With HSE06 hybrid DFT, we obtain for a Si dangling bond (backed by two C and one O) near the interface of SiO2 on 3C-SiC(001) (0.8 Å into the 3C-SiC from interface 1, total charge 0, reaction: Si• + H2 → Si-H + H) (remark: one path at one site in one model; may include a change elsewhere in the stack; the products have a lower arrangement; this method missed its lab check) a final-state energy relative to the isolated neutral dangling bond and gas-phase H2 of 1.50 eV.